Simulation summary

With PBE0, we obtain for siderite (FeCO3) [R-3c] (remark: in its own antiferromagnetic order) a net magnetic moment μ of 0.0 μB/atom.
Calculations on B19 TiPt [Pmma] with HSEsol (remark: in its own antiferromagnetic order) yield a net magnetic moment μ of 0.0 μB/atom.